Calculated properties

formula  symmetry  system  method  remark  result
α-cristobalite SiO₂(101) with 4.9 Q3 silanols (single Si-OH) per nm²  -  reaction O-SiH2(NEt2)* + OH → O-SiH(NEt2)(OH)* + H (ligand's substitution by a radical; following O-H* + SiH2(NEt2)2 → O-SiH2(NEt2)* + HNEt2; the grafted Si is bonded to one O of the surface), 1.63 nm² cell  RPBE//r²SCAN+rVV10  not checked against measurements  reaction energy after desorption of the gaseous product, relative to the separated reactants -1.54 eV; reaction energy from separated reactants to adsorbed products, before desorption -1.46 eV
monoclinic HfO2  P21/c  vacancy of O next to a vacancy of O, on the O site with 4 Hf neighbours at a mean 2.20 Å and the O site with 4 Hf neighbours at a mean 2.20 Å, net spin 0 μB at charge 0 and 1 μB at charge -1, in a metastable form at charge 0  HSE06  such barriers missed their lab check, and real ones can be far lower  classical barrier for electron capture at charge state 0 (configuration-coordinate diagram) 0.01 eV; Marcus-theory energy barrier to electron capture, initial charge 0 0.01 eV